Calculated properties

Q: What does GGA-PBEsol give for TiO₂ (rutile phase, 8-f.u. supercell, 1 Ti replaced with Zr) (film orientation (110), coherent with IrO₂ substrate, space group Cm (No. 8), ideal rutile basis with a ≤ b, single domain, temperature 0 K, constant strain) (remark: the same calculation in r2SCAN+rVV10 missed its lab check; for one orientation of the dopants; seems to include a switch that may be irreversible; the cell is polar, so this may be a frozen ferroelectric's response; its symmetry isn't settled; r2SCAN+rVV10 missed a lab check of how strain shifts anatase's soft mode; undoped rutile TiO2 comes out much too soft)?
A: The induced polarization along the film normal at E = 1 MV/cm (softer bias polarity) is 21.18 μC cm⁻² and the out-of-plane energy storage density at 1 MV/cm (softer polarity) is 7.30 J/cm³.

Q: What does DFT-LDA give for the perovskite modification of BaTiO₃ ((110) film clamped to the lattice of SrRuO3, space group Amm2, pseudocubic axes a ≤ b, single domain at 0 K and fixed strain) (remark: the same calculation in r2SCAN+rVV10 missed its lab check; the field probably drives it into or near another form; the cell is polar, so this may be a frozen ferroelectric's response; r2SCAN+rVV10 missed a lab check of how strain shifts anatase's soft mode)?
A: The induced polarization along the film normal at E = 1 MV/cm (softer bias polarity) is 8.70 μC cm⁻² and the out-of-plane energy storage density at 1 MV/cm (softer polarity) is 5.14 J/cm³.

Task: estimate the r2SCAN+rVV10 with PBEsol's Born charges and ε∞ result for perovskite SrTiO3 ((001) film at -0.5% biaxial strain, space group I4cm, pseudocubic axes a ≤ b, single domain at 0 K and fixed strain) (remark: this method missed its lab check; functionals disagree on whether it's polar; seems to include a switch that may be irreversible; the cell is polar, so this may be a frozen ferroelectric's response; r2SCAN+rVV10 missed a lab check of how strain shifts anatase's soft mode; omits the quantum motion that keeps real SrTiO3 non-polar).
Answer: induced polarization along the film normal at E = 1 MV/cm (softer bias polarity) 35.16 μC cm⁻² and out-of-plane energy storage density at 1 MV/cm (softer polarity) 3.76 J/cm³

Q: What does DFT-LDA give for Al-substituted rutile TiO₂ (8-f.u. supercell, 2 Al_Ti, 1 oxygen vacancy) (most stable configuration found, (101)-oriented film coherently strained on MoO₂, P1 symmetry, axes of the ideal rutile cell, monodomain, 0 K, fixed strain) (remark: the same calculation in r2SCAN+rVV10 missed its lab check; the cell is polar, so this may be a frozen ferroelectric's response; r2SCAN+rVV10 missed a lab check of how strain shifts anatase's soft mode; undoped rutile TiO2 comes out much too soft)?
A: The induced polarization along the film normal at E = 1 MV/cm (softer bias polarity) is 5.73 μC cm⁻² and the out-of-plane energy storage density at 1 MV/cm (softer polarity) is 2.82 J/cm³.

Task: estimate the GGA-PBEsol result for rutile TiO2 with 2 Al for Ti and 1 O vacancy in 8 formula units (lowest arrangement found, (101) film strained 50% of the way to the lattice of SnO2, space group P1, the ideal rutile cell's axes, single domain at 0 K and fixed strain) (remark: the same calculation in r2SCAN+rVV10 missed its lab check; the cell is polar, so this may be a frozen ferroelectric's response; r2SCAN+rVV10 missed a lab check of how strain shifts anatase's soft mode; undoped rutile TiO2 comes out much too soft).
Answer: induced polarization along the film normal at E = 1 MV/cm (softer bias polarity) 7.00 μC cm⁻² and out-of-plane energy storage density at 1 MV/cm (softer polarity) 3.47 J/cm³

Task: estimate the r2SCAN+rVV10 with PBEsol's Born charges and ε∞ result for perovskite SrTiO3 with 1 Hf for Ti in 4 formula units ((110) film at 0% biaxial strain, space group P1, pseudocubic axes a ≤ b, single domain at 0 K and fixed strain) (remark: this method missed its lab check; for one orientation of the dopants; seems to include a switch that may be irreversible; the cell is polar, so this may be a frozen ferroelectric's response; r2SCAN+rVV10 missed a lab check of how strain shifts anatase's soft mode; omits the quantum motion that keeps real SrTiO3 non-polar).
Answer: induced polarization along the film normal at E = 1 MV/cm (softer bias polarity) 30.22 μC cm⁻² and out-of-plane energy storage density at 1 MV/cm (softer polarity) 5.92 J/cm³

Q: What does DFT-LDA give for Sr-site-substituted SrTiO₃ in the perovskite structure (3 Ba per 4 f.u.) (lowest arrangement found, (110) film clamped to the lattice of SrRuO3, space group Pmm2, pseudocubic axes a ≤ b, single domain at 0 K and fixed strain) (remark: the same calculation in r2SCAN+rVV10 missed its lab check; for one orientation of the dopants; seems to include a switch that may be irreversible; the cell is polar, so this may be a frozen ferroelectric's response; r2SCAN+rVV10 missed a lab check of how strain shifts anatase's soft mode; omits the quantum motion that keeps real SrTiO3 non-polar)?
A: The induced polarization along the film normal at E = 1 MV/cm (softer bias polarity) is 51.77 μC cm⁻² and the out-of-plane energy storage density at 1 MV/cm (softer polarity) is 2.95 J/cm³.

Q: What does r2SCAN+rVV10 with PBEsol's Born charges and ε∞ give for a SrTiO₃-based perovskite alloy with 1 La on the Sr sublattice and 1 Al on the Ti sublattice per 4 formula units (lowest arrangement found, (001) film clamped to the lattice of SrMoO3, space group P1, pseudocubic axes a ≤ b, single domain at 0 K and fixed strain) (remark: this method missed its lab check; for one orientation of the dopants; the cell is polar, so this may be a frozen ferroelectric's response; r2SCAN+rVV10 missed a lab check of how strain shifts anatase's soft mode; omits the quantum motion that keeps real SrTiO3 non-polar)?
A: The induced polarization along the film normal at E = 1 MV/cm (softer bias polarity) is 4.17 μC cm⁻² and the out-of-plane energy storage density at 1 MV/cm (softer polarity) is 2.07 J/cm³.